Computed values

bare anatase TiO2(101) slab, ordered monolayer of the amine C10H6F17N (R-NH2 → RNH2*, R = 1H,1H,2H,2H-perfluorodecyl), coverage 3.45 molecules nm⁻², 2 per surface cell by rev-vdW-DF2 (remark: this kind of calculation missed its lab check; such tilts were far too large) => average tail tilt angle from the surface normal 31.5 degrees
clean α-Al2O3(0001) surface, ordered monolayer of the carboxylic acid C13H10O2 (R-COOH → RCOO* + H*, R = biphenyl-4-yl, H* on a surface anion), coverage 3.41 molecules nm⁻², 2 per surface cell by rev-vdW-DF2 (remark: this kind of calculation missed its lab check; such tilts were far too large) => average tail tilt angle from the surface normal 34.5 degrees
Si(100)-(2×1), with one H on each dimer atom, ordered monolayer of the alkene C8H7F9 (Si-H* + R-CH=CH2 → Si-CH2CH2R*, R = 1H,1H,2H,2H-perfluorohexyl), 2.26 molecules per nm², 2 per cell by rev-vdW-DF2 (remark: this kind of calculation missed its lab check; such tilts were far too large) => average tail tilt angle from the surface normal 63 degrees
bare Ru(0001), ordered monolayer of the alcohol C18H38O (R-OH → RO* + ½ H2, R = octadecyl), 4.54 molecules per nm², 2 per cell by rev-vdW-DF2 (remark: this kind of calculation missed its lab check; such tilts were far too large) => average tail tilt angle from the surface normal 39 degrees
adsorbate-free W(110) surface, ordered monolayer of the thiol C12H26S (R-SH → RS* + ½ H2, R = dodecyl), coverage 4.04 molecules nm⁻², 2 per surface cell by rev-vdW-DF2 (remark: this kind of calculation missed its lab check; such tilts were far too large) => average tail tilt angle from the surface normal 46.5 degrees
(001) face of bare monoclinic WO3, ordered monolayer of the phosphonic acid C10H6F17O3P (R-PO(OH)2 → RPO3H* + H*, R = 1H,1H,2H,2H-perfluorodecyl, H* on a surface anion), coverage 3.69 molecules nm⁻², 2 per surface cell by rev-vdW-DF2 (remark: this kind of calculation missed its lab check; such tilts were far too large; protons moved, so the layer isn't quite the equation's product) => average tail tilt angle from the surface normal 14 degrees
adsorbate-free Cu(100) surface, ordered monolayer of the phosphonic acid C6H7O3P (R-PO(OH)2 → RPO3* + H2, R = phenyl), coverage 5.26 molecules nm⁻², 2 per surface cell by rev-vdW-DF2 (remark: this kind of calculation missed its lab check; such tilts were far too large) => average tail tilt angle from the surface normal 8.5 degrees
(-111) face of bare monoclinic HfO2, ordered monolayer of the phosphonic acid C11H25O3P (R-PO(OH)2 → RPO3H* + H*, R = undecyl, H* on a surface anion), coverage 4.58 molecules nm⁻², 2 per surface cell by rev-vdW-DF2 (remark: this kind of calculation missed its lab check; such tilts were far too large; a proton has passed between the heads, so the equation gives their average form) => average tail tilt angle from the surface normal 36.5 degrees
adsorbate-free Au(111) surface, ordered monolayer of the carboxylic acid C19H38O2 (R-COOH → RCOO* + ½ H2, R = octadecyl), coverage 3.92 molecules nm⁻², 2 per surface cell by rev-vdW-DF2 (remark: this kind of calculation missed its lab check; such tilts were far too large; without the herringbone reconstruction) => average tail tilt angle from the surface normal 50 degrees
bare Ta(110), ordered monolayer of the carboxylic acid C13H26O2 (R-COOH → RCOO* + ½ H2, R = dodecyl), 5.21 molecules per nm², 2 per cell by rev-vdW-DF2 (remark: this kind of calculation missed its lab check; such tilts were far too large; a carboxylate has bent over, and binds through its carbon too) => average tail tilt angle from the surface normal 27 degrees
clean TiN(100), ordered monolayer of the phosphonic acid C12H27O3P (R-PO(OH)2 → RPO3* + H2, R = dodecyl), coverage 3.2 molecules nm⁻², 2 per surface cell by rev-vdW-DF2 (remark: this kind of calculation missed its lab check; such tilts were far too large) => average tail tilt angle from the surface normal 54.5 degrees
silanol-terminated alpha-quartz SiO2(0001) (9.7 OH nm⁻², all geminal), ordered monolayer of the aminosilane C15H35NOSi (O-H* + R-SiMe2(NMe2) → O-SiMe2R* + HNMe2, R = 11-hydroxyundecyl), coverage 2.44 molecules nm⁻², 2 per surface cell by rev-vdW-DF2 (remark: this kind of calculation missed its lab check; such tilts were far too large) => average tail tilt angle from the surface normal 60 degrees
clean Cu2O(111), ordered monolayer of the alcohol C18H38O (R-OH → RO* + H*, R = octadecyl, H* on a surface anion), coverage 4.84 molecules nm⁻², 3 per surface cell by rev-vdW-DF2 (remark: this kind of calculation missed its lab check; such tilts were far too large; a non-stoichiometric surface may be more stable; not every molecule is bonded to the surface; protons moved, so the layer isn't quite the equation's product; includes a rearrangement of the surface) => average tail tilt angle from the surface normal 33 degrees